DFT results

ωB97M-V//ωB97X-D3(BJ) run on the gas-phase ion-pair formation e⁻ + C2F6 → CF3⁺ + CF3⁻ + e⁻, parent molecule: hexafluoroethane (remark: not checked against measurements) finished: thermodynamic threshold energy at 0 K = 11.30 eV
r2SCAN run on ordinary bond between two As atoms in the near-interface region of Al2O3 on (001)-oriented, As-terminated In0.5Ga0.5As, 1.2 Å into the In0.5Ga0.5As from interface 1, the upper As-terminated (001) face of In0.5Ga0.5As against Al2O3, total charge 0, reaction: among the atoms of As-As + H2O, a step that breaks As-Al and O-H and forms As-H (remark: one path at one site in one model; a more direct path may be much lower; not checked against measurements) finished: E_TS relative to neutral site + H2O(g) = 0.21 eV
PBEsol on r2SCAN geometries run on Zr (P63/mmc, hexagonal), (0001) I3 (T2) stacking fault (remark: not checked against measurements) finished: fault energy per unit area = 334 mJ/m²
rev-vdW-DF2//r2SCAN+rVV10 run on fivefold-coordinated site on the α-AlF3 (01-12) surface, reaction AlH* + 2 F* → Al vacancy + AlHF2(g) at a top Al atom (originally bonded to 5 F), A = 1.92 nm² per surface cell (remark: not checked against measurements; a state may be metastable) finished: E_des(etch product) = 4.13 eV
r2SCAN+rVV10//rev-vdW-DF2 run on the reaction SiClI2* → SiI2* + Cl* on Co/Si-terminated CoSi2(110) (remark: not checked against measurements; an adsorbate has partly split) finished: ΔE of reaction with adsorbates at infinite separation = 0.05 eV
ωB97M-V//ωB97X-D3(BJ) run on gas-phase dissociation ClO2F⁻ (much stretched) → ClOF + O⁻ (remark: not checked against measurements) finished: dissociation energy D_0 = 3.85 eV
PBEsol run on SiO2(101) (α-cristobalite, 4.9 single silanols/nm²), band of the Si-O stretch of OH bonded to Si (mixed with the motion of the slab's own bonds; the higher in wavenumber of 2 such; one mode per cell) at the reacting site after the step O-H* + Mo(NtBu)2(NMe2)2 → O-Mo(NtBu)2(NMe2)* + HNMe2, A_cell = 1.6 nm² (remark: not checked against measurements; the product may have lower forms; rough, from few k-points) finished: per-cell infrared absorption intensity summed over x and y in the surface plane = 130 km/mol
r2SCAN+rVV10 run on SO2Cl2 on hydroxylated α-Al2O3(0001) with 15.3 bridging OH per nm², molecular adsorption, coverage 0.73 nm⁻² finished: closest H···O hydrogen-bonding contact, surface O-H as donor = 2.15 angstrom, maximum adsorption-induced S–Cl bond length change = -0.014 angstrom, maximum adsorption-induced S–O bond length change = 0.004 angstrom